Calculated properties

formula & case & theory & remark & shortest Si–Ni bond [Å] & Si-Ni bond length (max) [Å] & silicon–silicon bond length [Å] & Si–Si bond distance to the adsorbed species [Å] \\
\hline
clean NiSi(010) slab (Miller indices referred to the Pnma cell with b shortest) & surface Si atom (bonded to 3 Ni and Si, and to Si of the adsorbate; 0.5 Å above the adsorbate-free surface's top heavy atom) beside intact adsorbed SiH2, surface coverage 0.89 nm⁻² & r2SCAN+rVV10 & the thin slab distorts; the surface is metastable, as it has a lower form; at best metastable, as a reacted form is lower; a bond of the surface opens & 2.35 & 2.49 & 2.40 & 2.39 \\